DFT results

crystal, space group, theory, remark, energy of the lowest plasmon for the best-conducting or the mean polarisation [eV]
fluorite-type cobalt disilicide, Fm-3m, "r²SCAN, for the best-conducting or the mean polarisation", above a zero of ε1 at 1.92 eV that is too damped to count, 21.05